| Formula | Symmetry | Theory | Remark | E_f [eV atom⁻¹] |
|---|---|---|---|---|
| YSc2InN4 | R-3m | optB88-vdW | doubtful: it includes the strain energy of another functional's geometry | -1.6 |
| Au3BiIn2 | C2/m | DFT-PBEsol | - | 0.0 |
| cesium germanium iodide | P2_1/m | DFT (LDA) | doubtful: it includes the strain energy of another functional's geometry | -1.1 |
| P4Ta3V | Pmm2 | PET-OMat-S (machine-learned potential) | - | -0.9 |
| CGe3 | P3m1 | PET-OMAD-S (machine-learned potential) | - | 0.5 |
| CoPdRuSi6 | P3m1 | optB86b-vdW | doubtful: it includes the strain energy of another functional's geometry | -0.3 |
| MgAl2CGe | P3m1 | DFT-PBE | - | 0.2 |
| Al4Ir3 | C2/m | DFT-PBEsol | - | -0.5 |
| BaCrF4O | Fdd2 | PBE+U | - | -3.2 |
| NiRu5 | P-3m1 | DFT-r2SCAN | - | 0.1 |
| CaO8Ti4 | R-3m | optB88-vdW | doubtful: it includes the strain energy of another functional's geometry | -3.3 |
| InLiLu4S8 | F-43m | DFT-PBEsol | - | -1.7 |
| Mo4NbTa | F-43m | DFT-r2SCAN | doubtful: it includes the strain energy of another functional's geometry | 0.1 |
| SrPd2As2 | P4/nmm | DFT-PBE | doubtful: it includes the strain energy of another functional's geometry | -0.7 |
| Cd2Sb2O7 | Fd-3m | TPSS | doubtful: it includes the strain energy of another functional's geometry | -1.4 |
| Na2La2Ti3O10 | I4/mmm | DFT-r2SCAN | - | -3.3 |
| Hg5SSe4 | I-4m2 | WC | - | -0.3 |
| AlC2GaMn4 | P-6m2 | DFT-PBEsol | doubtful | -0.2 |
| manganese chromite | I4_1md | DFT (LDA) | - | -2.0 |
| CoF8Li5 | R-3m | PBE+U | - | -2.9 |
| Co4Ir2TiW | Amm2 | PET-OMat-S (machine-learned potential) | - | -0.3 |
| In5N2Sb3 | I-4m2 | DFT (LDA) | - | 0.1 |
| CuF5RbV | Imma | PBE+U | - | -2.7 |
| GeHgSTe | P4/mmm | PET-MAD-S 1.6 (machine-learned potential) | - | 0.0 |